Simulation summary

We ran r²SCAN + spin-orbit coupling on RaLaFeO₄ (space group I4mm) and found that its magnetic anisotropy constant is 0.027 MJ/m³ and its magnetic anisotropy energy is 0.018 meV per magnetic atom. When TiTa₂VC₄ (space group P2/m) is calculated with r²SCAN + spin-orbit coupling, the magnetic anisotropy constant is 0.011 MJ/m³ and the magnetic anisotropy energy is 0.0055 meV per magnetic atom. We ran r²SCAN + spin-orbit coupling on NiRu₂Pt₈ (space group C2/m) and found that its magnetic anisotropy constant is 0.30 MJ/m³, its magnetic anisotropy energy is 0.10 meV per magnetic atom, its magnetic anisotropy field is 2.9 T and its magnetic hardness parameter is 2.35. We ran r²SCAN + spin-orbit coupling on Fe₄NiPt₄ (space group I4/mmm) and found that its magnetic anisotropy constant is -7.14 MJ/m³ and its magnetic anisotropy energy is -1.1 meV per magnetic atom. We ran r²SCAN + spin-orbit coupling on CrSnTe₃ (space group R-3) and found that its magnetic anisotropy constant is 0.40 MJ/m³, its magnetic anisotropy energy is 0.37 meV per magnetic atom, its magnetic anisotropy field is 5.0 T, its magnetic hardness parameter is 3.52 and its bound on the energy product is 8 kJ/m³. When C10H8MnN14 (space group P-1) is calculated with r²SCAN + spin-orbit coupling, the magnetic anisotropy constant is 0.0086 MJ/m³ and the magnetic anisotropy energy is 0.020 meV per magnetic atom. When CoIn₂Sn (space group Cmcm) is calculated with r²SCAN + spin-orbit coupling, the magnetic anisotropy constant is 0.048 MJ/m³ and the magnetic anisotropy energy is 0.026 meV per magnetic atom. When V₄GePN₂ (space group P-6m2) is calculated with r²SCAN + spin-orbit coupling, the magnetic anisotropy constant is -0.056 MJ/m³ and the magnetic anisotropy energy is -0.0081 meV per magnetic atom. We ran r²SCAN + spin-orbit coupling on MgCoSb (space group P4/nmm) and found that its magnetic anisotropy constant is -0.28 MJ/m³ and its magnetic anisotropy energy is -0.094 meV per magnetic atom. When Ni₂Pd₃Au (space group P4/mmm) is calculated with r²SCAN + spin-orbit coupling, the magnetic anisotropy constant is -0.32 MJ/m³ and the magnetic anisotropy energy is -0.085 meV per magnetic atom. When BaFe₂AsP (space group I4mm) is calculated with r²SCAN + spin-orbit coupling, the magnetic anisotropy constant is 0.027 MJ/m³ and the magnetic anisotropy energy is 0.0084 meV per magnetic atom. We ran r²SCAN + spin-orbit coupling on RhPd₃Pt₄ (space group I4/mmm) and found that its magnetic anisotropy constant is 7.36 MJ/m³, its magnetic anisotropy energy is 2.8 meV per magnetic atom, its magnetic anisotropy field is 48 T, its magnetic hardness parameter is 7.84 and its bound on the energy product is 30 kJ/m³. We ran r²SCAN + spin-orbit coupling on K₂TcI₂Br₄ (space group C2/m) and found that its magnetic anisotropy constant is 0.011 MJ/m³ and its magnetic anisotropy energy is 0.021 meV per magnetic atom. We ran r²SCAN + spin-orbit coupling on Sc₂FeRu₄RhB₂ (space group P4/mbm) and found that its magnetic anisotropy constant is -1.06 MJ/m³ and its magnetic anisotropy energy is -0.85 meV per magnetic atom. We ran r²SCAN + spin-orbit coupling on Fe₂Pd₃ (space group Cmcm) and found that its magnetic anisotropy constant is 0.82 MJ/m³, its magnetic anisotropy energy is 0.18 meV per magnetic atom, its magnetic anisotropy field is 1.7 T, its magnetic hardness parameter is 0.82 and its bound on the energy product is 302 kJ/m³. When Zr₃Co₇Cu₂ (space group R-3m) is calculated with r²SCAN + spin-orbit coupling, the magnetic anisotropy constant is -0.25 MJ/m³ and the magnetic anisotropy energy is -0.036 meV per magnetic atom.